Computed values

Ta3BC2 (Cmcm); r2SCAN; mean linear thermal expansion at 300 K in the full quasi-harmonic approximation by r2SCAN 5.1 10⁻⁶/K; share of the positive part of the expansion at 300 K that modes with a negative Grüneisen parameter cancel, by r2SCAN 0.00 %
WCoB (Pnma); r2SCAN; mean linear thermal expansion at 300 K in the full quasi-harmonic approximation by r2SCAN 5.9 10⁻⁶/K; share of the positive part of the expansion at 300 K that modes with a negative Grüneisen parameter cancel, by r2SCAN 0.00 %
NiTh4N4 (I4/mmm); r2SCAN; mean linear thermal expansion at 300 K in the full quasi-harmonic approximation by r2SCAN 6.8 10⁻⁶/K; share of the positive part of the expansion at 300 K that modes with a negative Grüneisen parameter cancel, by r2SCAN 0.00 %; lowest thermal expansion in any direction at 300 K by r2SCAN 6.4 10⁻⁶/K; highest thermal expansion in any direction at 300 K by r2SCAN 7.1 10⁻⁶/K